DFT results

compound & space group & case & functional & ionization energy [eV] \\
\hline
AgPbSeF & No. 129 & (100) face, 12.3-Å-thick slab & MS1 & 4.8 \\